DFT results

| crystal | space group | method | result |
|---|---|---|---|
| tetragonal CaBiS2F | P4/nmm | r2SCAN+rVV10 | average Bader volume per Ca atom 12.7 Å^3; average Bader volume per Bi atom 22.2 Å^3; average Bader volume per S atom 29.2 Å^3; average Bader volume per F atom 12.8 Å^3 |
| orthorhombic YZr2 | Cmcm | DFT-r2SCAN | formation enthalpy 0.09 eV atom⁻¹ |